rhombohedral In5AlAs6 (space group R3) was studied in PBEsol, where its bulk modulus equals 58 GPa. YCoF6 (space group R-3) (on the lattice of InCoF6) was studied in PBEsol, where its calculated band gap equals 0.00 eV. Within LDA, AgHg2BSe3S (space group Pmn21) (remark: doubtful: it includes the strain energy of another functional's geometry) is found to have an energy of mixing from AgHg2BS4 and AgHg2BSe4 in the Pmn21 structure of -6.414 meV/atom. CsNaTe (space group P-6m2) was studied in MS-B86bl, where its mean electron effective mass equals 0.29 m_e. Within MACE-MPA-0 (machine-learned potential), In3Al2As3Sb2 (space group R3m) is found to have a bulk modulus of 48 GPa. Within WC, tetragonal Nb3Mn2Pd (space group P4/mmm) is found to have a calculated band gap of 0.00 eV. Ni2CuAl (space group Fmmm) was studied in LAK, where its calculated band gap equals 0.00 eV. trigonal rubidium silicide (RbSi) (space group P3m1) was studied in MN15-L (remark: doubtful), where its mean Fermi velocity equals 3.130 10⁵ m/s.